DFT results

According to r²SCAN, TiFr₂H₆ (P3̄m1, No. 164) (constrained to the Fr₂HfH₆ lattice) has a shear modulus (Hill average) of 6.44 GPa, a Young's modulus (Hill average) of 15.91 GPa, an elastic constant C11 of 25.87 GPa, an elastic constant C12 of 8.35 GPa and an elastic constant C13 of 4.00 GPa.
According to PET-OMat-S (machine-learned potential), Ag₂BaP₂ (I4/mmm, No. 139) has a shear modulus (Hill average) of 27.54 GPa, a Young's modulus (Hill average) of 71.93 GPa, an elastic constant C11 of 103.0 GPa, an elastic constant C12 of 36.05 GPa, an elastic constant C13 of 43.55 GPa and an elastic constant C33 of 103.8 GPa.
According to r²SCAN, TlCrF₆ (R3̄, No. 148) (constrained to the MoTlF₆ lattice) (remark: doubtful) has a shear modulus (Hill average) of 32.15 GPa, a Young's modulus (Hill average) of 75.18 GPa, an elastic constant C11 of 66.77 GPa, an elastic constant C12 of 7.23 GPa, an elastic constant C13 of 27.57 GPa and an elastic constant C33 of 100.0 GPa.
According to MACE-MPA-0 (machine-learned potential), Cr₂Ti₄W₂Ta (C2/m, No. 12) has a shear modulus (Hill average) of 52.91 GPa, a Young's modulus (Hill average) of 143.3 GPa, a Poisson's ratio (Hill average) of 0.354, a longitudinal speed of sound in a polycrystal of 4.827 km/s, a transverse speed of sound in a polycrystal of 2.294 km/s and an elastic Debye temperature of 308.2 K.